Simulation summary

[rev-vdW-DF2] TaF* + NH₃* formation from Ta(NH₃)F* on the (101̄1) plane of ε-TaN with a terminating N layer (remark: the barrier may be too low, as DFT didn't follow the whole path; the saddle is mainly another motion than the bond's breaking): Ta-N distance in the transition state (breaking bond) = 2.67 Å, magnitude of the transition state's imaginary frequency (rigid slab) = 94 cm-1, net Bader charge on the adsorbate in the transition state = 0.86 e, zero-point correction to the forward barrier = -0.02 eV